Calculated properties

When a (001) slab of Pd₇Cu₄In (space group No. 2) (t_film = 19.8 Å) is calculated with DFT (r2SCAN), the average nearest-neighbour interatomic distance is 2.634 Å, the extent of the slab's atomic coordinates along the surface normal is 17.87 Å and the shortest interatomic distance d_min is 2.602 Å.
We ran DFT (r2SCAN) on the (100) surface of TiNbGe2Si2 (space group C2) (8.5 Å film) and found that its average nearest-neighbour interatomic distance is 2.529 Å, its extent of the slab's atomic coordinates along the surface normal is 6.788 Å and its shortest interatomic distance d_min is 2.371 Å.
When a (100) slab of Ga₂BAs₂Sb (space group No. 44) (t_film = 3.9 Å) is calculated with hybrid DFT (HSE06), the average nearest-neighbour interatomic distance is 2.183 Å, the extent of the slab's atomic coordinates along the surface normal is 2.650 Å and the shortest interatomic distance d_min is 2.027 Å.
We ran DFT (r2SCAN) on a (100) slab of SrScP (space group No. 129) (t_film = 16.6 Å) and found that its average nearest-neighbour interatomic distance is 2.821 Å, its extent of the slab's atomic coordinates along the surface normal is 15.21 Å and its shortest interatomic distance d_min is 2.563 Å.